{"formula": "MnP-type MoAs", "xc": "GGA-PBE", "cell volume per atom [Å^3/atom]": 16.4}
{"formula": "ZnSe with Li impurities at 10^17.7 cm⁻³, grown at 1000 °C under conditions corresponding to 1 on a scale from anion-poor (0) to anion-rich (1)", "xc": "VASP (PBEsol)", "log10 of the free hole concentration p in cm⁻³": 18.29, "log₁₀ of the concentration of compensating charges in cm⁻³": 15.91, "thermodynamic supersaturation [eV]": -1.09}
{"formula": "MgSnO3", "sg": "R3c", "xc": "r²SCAN+rVV10", "calculated band-gap energy [eV]": 3.21, "measured": "MgSnO3 (phase not stated): optical gap 3.38 eV (film, direct allowed, spray-deposited from 1:1 Mg:Sn solution, annealed at 500 C, Tauc plot)"}
{"formula": "ZnNi2Ge", "sg": "P21", "xc": "r²SCAN", "mass density [g/cc]": 8.72, "decomposition energy (negative if stable) [meV per atom]": 16, "cohesion energy [eV atom⁻¹]": 3.91, "electronic DOS g(E_F) [per eV per atom]": 0.32}
{"formula": "CdBr2", "sg": "I-42d", "xc": "r²SCAN+rVV10", "enthalpy of formation [eV atom⁻¹]": -0.96, "measured": "CdBr2 (R-3m): formation enthalpy -314 kJ/mol (298 K)"}
{"formula": "RuNdSi2", "sg": "P21/m", "xc": "r²SCAN", "enthalpy of formation [eV atom⁻¹]": -0.89}
{"formula": "CdMgSiSe4", "sg": "I-4", "case": "neutral missing Cd atom", "xc": "r²SCAN+rVV10", "net moment change per monovacancy (ΔM_vac) [μB]": 2}
{"formula": "GaAlS3", "sg": "C2/m", "case": "(20-1) surface", "xc": "r²SCAN+rVV10", "E_vac − E_CBM (semilocal DFT) [eV]": 4.71, "ionization potential (semilocal DFT) [eV]": 6.76}
{"formula": "BiMgSbO6", "sg": "P42nm", "xc": "r²SCAN", "cell volume per atom [Å^3/atom]": 12.0}
{"formula": "InPd7Po2", "sg": "I4/mmm", "xc": "r²SCAN", "mass density [g/cc]": 11.64, "decomposition energy (negative if stable) [meV per atom]": 3, "cohesion energy [eV atom⁻¹]": 3.87, "electronic DOS g(E_F) [per eV per atom]": 0.46}
{"formula": "YCdF5", "sg": "C2/c", "xc": "r²SCAN", "cell volume per atom [Å^3/atom]": 12.4}
{"formula": "FeB-type MnB", "xc": "r²SCAN", "enthalpy of formation [eV atom⁻¹]": -0.47, "measured": "formation enthalpy -75.31 kJ/mol (298 K)"}
{"formula": "CdK2SiO4", "sg": "I-4", "xc": "r²SCAN", "E_ST(h⁺) [eV]": 0.88, "single-particle level of the hole polaron measured from the VBM [eV]": 2.21}
{"formula": "Mn2LuSi2", "sg": "I4/mmm", "xc": "r²SCAN", "magnetic moment per atom [μB per atom]": 0.00}
{"formula": "AlYO3", "sg": "Cmcm", "xc": "r²SCAN", "compression modulus [GPa]": 213, "measured": "AlYO3 (Pnma): bulk modulus 200.4 GPa"}
{"formula": "GdTlO2", "sg": "R-3m", "xc": "r²SCAN", "cell volume per atom [Å^3/atom]": 17.4}